r2SCAN+D4 gives ThNF (P-3m1) a formation energy of -3.12 eV atom⁻¹.
HSE gives LiHgCO₃ (No. 2) a calculated Eg^dir of 3.99 eV, a mass density of 5.43 g/cm³ and a ΔE vs. competing phases of 3 meV atom⁻¹.